First-principles data

## PtSi, film with its surfaces parallel to the (100) planes, approximately 11 Å thick
PW91 results
work function Φ: 4.97 eV

## NiGaS2BrCl, sheet
DFT (PBEsol) results
remark: doubtful
work function Φ: 5.54 eV

## Al [Fm-3m], (110) surface, 14.2 Å film
WC results
work function Φ: 4.11 eV
expt.: work function 4.28 eV (fcc, (110) face)

## hexagonal WN₂ [P6₃/mmc, No. 194], (112̄0) facet, film 7.3 angstroms in thickness
DFT (PBEsol) results
work function Φ: 3.96 eV

## orthorhombic TiVO₄ [Cmmm, No. 65], (010) facet, film 13.1 angstroms in thickness
DFT (PBEsol) results
work function Φ: 5.32 eV

## B2 ScAg [Pm-3m], (110) surface, 7.3 Å film
r2SCAN+rVV10 results
work function Φ: 3.67 eV

## Heusler MnRh2Ge [Fm-3m], (110) surface, 4.3 Å film
r2SCAN meta-GGA results
work function Φ: 4.61 eV

## orthorhombic TiMoSe₄ [Pmma, No. 51], 2D sheet, 3 layers thick
PBE+D3(BJ) results
work function Φ: 5.56 eV